Simulation summary

Within PBEsol, Pd<sub>4</sub>Se<sub>4</sub>TeS<sub>3</sub> (#1) (remark: doubtful: the cell and its end members may not have kept one structure) is found to have a mixing energy relative to PdSeS and PdSeTe in the Pca21 structure of 25.53 meV atom⁻¹.